| formula | symmetry | case | theory | remark | result | experimental value |
|---|---|---|---|---|---|---|
| Mg2Si | Fm-3m | - | DFT (PBEsol) | doubtful | index of refraction at 193 nm 0.364 | refractive index = 4 (at 550 nm, approximate value) |
| BaCuCrS$_{3}$ | P2$_{1}$/m | - | DFT (r2SCAN) | - | total magnetic moment per atom 0.50 μB/atom | - |
| USiS | P4/nmm | neutral sulfur vacancy (V$_{S}$), 24-atom supercell, elemental reference states | hybrid DFT (HSE06) | doubtful: it includes the strain energy of another functional's geometry | E$_{form}$ 4.03 eV | - |
| β-silver aluminum oxide | - | rhodium-for-silver substitution (Rh$_{Ag}$), 1/8 substitution | r2SCAN0 | - | computed HOMO-LUMO gap 2.042 eV; cell spin magnetic moment 2 μB; maximum atom-resolved spin moment 1.601 μB | - |
| digallium pentatelluride | Cmc2$_{1}$ | isolated sheet, 1 layer thick | HSE12s | - | ionization energy 5.34 eV | - |
| RbScGeBr$_{6}$ | P312 | (11$\bar{2}$0) surface, d$_{slab}$ = 7.0 Å | DFT (r2SCAN) | - | E$_{vac}$ − E$_{CBM}$ 3.56 eV | - |
| Zn$_{2}$GeTe$_{4}$ | I$\bar{4}$2m | - | PET-OMAD-S (machine-learned potential) | - | formation energy per atom -0.21 eV atom⁻¹ | - |
| Mo$_{4}$CoGaSe$_{8}$ | F$\bar{4}$3m | - | DFT (r2SCAN) | - | formation energy per atom -0.53 eV atom⁻¹ | - |